An O atom (bonded to 3 In and 1 Ga; 2.70 Å from the defect) at an O vacancy holding one H (charge -1; as H on metal; the missing O was bonded to 2 In and 1 Ga; nearest metals In at 1.8 Å, In at 1.8 Å, Ga at 2.1 Å, In at 3.1 Å and Ga at 3.2 Å) in amorphous indium gallium zinc oxide with an atomic ratio of In:Ga:Zn = 4:2:3 was studied in HSE06 on r2SCAN geometries (remark: such values missed their lab check; a learned potential made the glass; it may ionize in a larger cell; metals trap two of the electrons, and in HSE06 such forms are almost never as stable as charge +1), where its nuclear quadrupole coupling constant C_Q of ¹⁷O equals -2.48 MHz.

Within rev-vdW-DF2, subsurface F interstitial at the Si-terminated ZrSi$_{2}$(021) surface (b > a > c, F at 1.6 atoms nm⁻², most stable shallow subsurface site (≤ 2.58 Å)) is found to have a largest atomic displacement in the host lattice of 1.18 Å and a host-lattice distortion energy E$_{dist}$ of 1.20 eV.

Within HSE06-D3(BJ)//r2SCAN+rVV10 with a ωB97M-V cluster correction, the etch step (*Ge)3GeBr + H2O(g) → (*Ge)2GeBr(OH) + *GeH (H2O breaking the Ge-Ge back bond) on Ge(111) with every top Ge atom bearing a single Br (periodic surface cell, 1.25 nm² in area) (remark: r2SCAN+rVV10 missed its lab check on barriers) is found to have an energy barrier from the adsorbed state of 2.88 eV, an energy of the transition state relative to the isolated reactants of 2.75 eV, a reverse reaction barrier of 1.36 eV and an effective activation energy E$_{a}$,eff (largest uphill climb from any state to a later one) of 2.88 eV.

The (N$_{\mathrm{O}}$ + Ga$_{\mathrm{Mg}}$) complex in magnesium oxide MgO (charge +1, spin 1/2, about C2v symmetry, nucleus: O with 1 Ga at 2.06 Å and 5 Mg at 2.11 to 2.18 Å, 2.88 Å from the atom with the most spin, mean of 4 alike) was studied in r2SCAN on HSE06 geometries, where its nuclear quadrupole coupling constant of ¹⁷O equals -2.25 MHz and its integrated spin magnetization in the atom's Voronoi volume equals 0.011 electrons.

Within rev-vdW-DF2, the reaction AlH2(MeCp)* → AlH(MeCp)* + H* on Al-terminated D023-ZrAl3(110) (remark: this method puts whole depositions too far uphill) is found to have a reaction energy with each species adsorbed separately of 0.22 eV.

An O atom (bonded to 2 In and 2 Zn; 3.35 Å from the defect) at an O vacancy (charge 0; the missing O was bonded to 2 In and 2 Zn; nearest metals Zn at 1.7 Å, In at 2.1 Å, In at 2.1 Å, Zn at 2.7 Å and Zn at 3.3 Å) in a-InZnO (In:Zn = 1:2) was studied in LAK on r2SCAN geometries (remark: such values missed their lab check; a learned potential made the glass; it may ionize in a larger cell), where its nuclear quadrupole coupling constant C_Q of ¹⁷O equals -1.33 MHz.

Within RPBE//rev-vdW-DF2, HBr dissociation (HBr* → Br* + H*) on Al$_{3}$Ta(110), Al terminated, at a Br precoverage of 7.2 per nm² (slab area 1.4 × 10⁻¹⁴ cm² per cell) (remark: the layer has a lower arrangement that the search missed; the surface itself rearranges; may include a further rebuilding of the surface; the saddle is mainly another motion than the bond's breaking) is found to have a transition-state destabilization relative to the clean surface, both energies referenced to the gas (positive = less stable) of 0.81 eV.

Within binary-encounter-Bethe (BEB) theory on Hartree-Fock orbitals with an ωB97M-V threshold, gaseous Ti(NH2)3 (name: triamidotitanium) (remark: not checked against measurements) is found to have a total electron ionization (EI) cross-section maximum of 11.7 Å².

Within ωB97X-D3(BJ), the gas-phase abstraction Cu(Me-amd) + NH$_{2}$ → Cu(CH$_{3}$NC(CH$_{3}$)NCH$_{2}$) + NH$_{3}$ (Me-amd: N,N'-dimethylacetamidinate) is found to have a distance between the C and H atoms of the reacting bond in the first reactant of 1.10 Å, a C-H Mayer BO (reacting bond, reactant 1) of 0.97, a Hirshfeld stockholder charge of the first reactant's copper atom of 0.38 e and a Hirshfeld partial charge on C at the reaction center of the first reactant of -0.08 e.

a bilayer of GaSe-type GaInSe2 (Se-In-Ga-Se from the bottom) on ZrSe2 in AbC AccA stacking (bottom-up stacking notation, uppercase anions, strained into a commensurate 1×1 cell) was studied in optB86b-vdW (remark: not checked against measurements), where its valence-band maximum (VBM) vs. vacuum above the slab equals -5.547 eV and its conduction band edge E$_{c}$ relative to the vacuum level on the upper side equals -4.965 eV.

Within LAK on r2SCAN geometries, an O atom (bonded to 3 Ga; 3.33 Å from the defect) at interstitial H (charge -1; as a hydroxyl; nearest metals Ga at 2.5 Å, Zn at 2.5 Å, In at 3.0 Å, In at 3.0 Å and Ga at 3.0 Å) in amorphous indium gallium zinc oxide with an atomic ratio of In:Ga:Zn = 1:3:6 (remark: such values missed their lab check; a learned potential made the glass; it may ionize in a larger cell; metals trap two of the electrons, and in HSE06 such forms are almost never as stable as charge +1) is found to have a nuclear quadrupole coupling constant C_Q of ¹⁷O of 5.41 MHz.

Within rev-vdW-DF2, an ordered monolayer of the sulfonic acid C18H38O3S (R-SO3H → RSO3* + ½ H2, R = octadecyl) on clean gold (111) surface (3.92 molecules/nm², 2 per cell) (remark: without the herringbone reconstruction) is found to have a tail gauche bond count of 0 per cell, a ⟨N$_{bonds}$⟩ (molecule–surface) of 2 per molecule and an average O(molecule)–Au(surface) bond distance of 2.30 Å.

B at an Cu site in a-Cu$_{50}$Zr$_{50}$ (averaged over the different sites) was studied in RPBE on r2SCAN geometries (remark: not checked against measurements; a learned potential made the glass), where its formation energy of the substitutional atom, bulk B and Cu references equals -0.15 eV.

W replacing Hf near the interface of amorphous HfO$_{2}$ on a single WSe$_{2}$ layer (distance to interface 1 = 2.7 Å, in a-HfO$_{2}$, O coordination number 7) was studied in HSE06+D3(BJ) (remark: one site in one model; one charge is only metastable; the glass itself may hold the carrier; includes a wider rearrangement of the stack; not converged with the cell's size; this method missed its lab check; includes rebonding), where its vertical level for charge -1 → 0 above the VBM of monolayer WSe$_{2}$ equals 0.81 eV, its E(q = 0, geometry of q = -1) − E(q = 0, relaxed geometry) equals 1.29 eV and its total mass-weighted displacement, 0/-1 equals 21.7 amu^½ Å.

polar orthorhombic Hf$_{0.5}$Zr$_{0.5}$O$_{2}$ (space group Pca2₁) ((011) layer under equibiaxial strain of +1%, one Hf$_{16}$Zr$_{16}$O$_{64}$ special quasi-random cell, domain-wall-free switching with interchange of spacer and polar sublayers) was studied in r2SCAN+rVV10 (remark: this method missed its lab check; real films switch at far lower fields), where its forward intrinsic coercive field (maximum-slope estimate from the switching path) equals 14.1 MV/cm and its ideal coercive field from the steepest point of the switching energy profile, backward equals 14.4 MV/cm.

Within r2SCAN+rVV10, a free-standing (0001) film of 6 cation layers cut from hexagonal (P-3m1) La$_{2}$O$_{3}$ (indexed on a 3.9 × 3.9 × 6.1 Å cell, 2×2 cell, bare, doped with 1 Hf for La and 1 N for O per 53 Å² cell, dopants in the middle layers) (remark: not checked against measurements) is found to have an avg. effective CN of Hf of 3.9, a mean hafnium bond length ⟨d⟩ of 2.009 Å, an average q$_{Bader}$(Hf) of 2.36 e, a mean cation coordination number of N of 4, a mean nitrogen bond length ⟨d⟩ of 2.290 Å and an average q$_{Bader}$(N) of -1.67 e.

Within PBEsol on HSE06 geometries, the (S$_{\mathrm{C}}$ + Be$_{\mathrm{Si}}$) complex in 4H-SiC (space group P6$_{3}$mc) (4H polytype, charge +1, spin 1/2, on the hexagonal site of Si and the quasi-cubic site of C, about C1 symmetry, nucleus: Si with 4 C at 1.87 to 1.90 Å, 1.87 Å from the atom with the most spin) is found to have an integrated spin magnetization in the atom's Voronoi volume of 0.008 electrons.

An O atom (bonded to 4 In; 3.49 Å from the defect) at an O vacancy with one H 2.3 Å away (charge -1; as H on metal; the missing O was bonded to 1 In and 2 Zn; the metals nearest to the vacant site are Zn at 1.5 Å, Zn at 1.6 Å, In at 1.8 Å, In at 3.0 Å and In at 3.7 Å) in a-InZnO (In:Zn = 5:1) was studied in LAK on r2SCAN geometries (remark: such values missed their lab check; a learned potential made the glass; it may ionize in a larger cell; metals trap two of the electrons, and in HSE06 such forms are almost never as stable as charge +1), where its nuclear quadrupole coupling constant C_Q of ¹⁷O equals 2.99 MHz.

Within HSE06 on r2SCAN geometries, an O atom (bonded to 1 In and 2 Ga; 2.64 Å from the defect) at an O vacancy holding one H (charge +1; as H on metal; the missing O was bonded to 1 In, 2 Ga and 1 Zn; nearest metals Ga at 1.8 Å, In at 2.0 Å, Ga at 2.6 Å, Zn at 3.1 Å and Ga at 3.2 Å) in amorphous indium gallium zinc oxide with an atomic ratio of In:Ga:Zn = 3:2:1 (remark: such values missed their lab check; a learned potential made the glass) is found to have a nuclear quadrupole coupling constant C_Q of ¹⁷O of 4.00 MHz.

Li on Ga's site in GaAl3P4 (space group P-43m) (an ordered alloy) was studied in DFT-r2SCAN (remark: this charge state isn't settled), where its net atomic charge of Li from Bader analysis, defect charge state 0 equals 0.86 e.

Mo-substituted In$_{2}$O$_{3}$ (Ia-3, 1.56% of In atoms replaced, dopant density 4.8×10²⁰ cm⁻³) (neutral impurity under periodic boundary conditions, site surrounded by 6 O, site-symmetry group -3, cell held at the undoped r2SCAN lattice, without spin-orbit coupling) was studied in TASK on r2SCAN geometries (remark: not checked against measurements; another form is close in energy, and other methods may prefer it; dopant states pin the Fermi level, so the carrier count is an estimate), where its rms electron–impurity matrix element times supercell volume at momentum transfer 0.54 Å⁻¹, 0.99 eV from the band edge equals 74 eV Å³.

Within transition-state theory with Eckart tunneling on r2SCAN-D4//ωB97X-D3(BJ), the gas-phase abstraction Cu(N,N'-diisopropylacetamidinate) + NH$_{2}$ → Cu(CH$_{3}$CH(CH$_{3}$)NC(CH$_{2}$)NCH(CH$_{3}$)CH$_{3}$) + NH$_{3}$ (iPr-amd: N,N'-diisopropylacetamidinate) (remark: not checked against measurements; overstated, as the saddle lies below the reactants; the pair may be trapped as a complex) is found to have a log10 of the high-pressure-limit rate constant (cm³ molecule⁻¹ s⁻¹) at 100 °C of -9.3, a log10 of the high-pressure-limit rate constant (cm³ molecule⁻¹ s⁻¹) at 200 °C of -9.6, a log10 of the high-pressure-limit rate constant (cm³ molecule⁻¹ s⁻¹) at 300 °C of -10.3 and a log10 of the high-pressure-limit rate constant (cm³ molecule⁻¹ s⁻¹) at 400 °C of -10.9.

The reaction In(tfac)* + F* + Htfac(g) → In(tfac)2* + HF(g) (tfac = trifluoroacetylacetonate) at a top In atom (originally bonded to 3 O and 3 F) on fluorinated bixbyite In2O3(111), with 3.4 F per nm² (1.78 nm² cell) was studied in RPBE//r2SCAN+rVV10 (remark: not checked against measurements; a state may be metastable), where its ΔE$_{uptake}$ of the ligand equals 1.65 eV.

F-43m BP containing 6.7×10²⁰ cm⁻³ of Ge_P defects (1.56% of P sites) (periodically repeated neutral dopants, lattice constants fixed at the undoped r2SCAN values, no SOC) was studied in DFT-r2SCAN (remark: not checked against measurements), where its band velocity at the Fermi surface normalized to the undoped band's (corrected for the dopant array's band folding) equals 0.94, its unfolded spectral weight at the Fermi level equals 84 %, its proportion of the band's wavefunction weight on Ge sites at E = E$_{F}$ equals 5.5 % and its fraction of the band on the replaced host atom prior to doping, at the Fermi surface equals 0.9 %.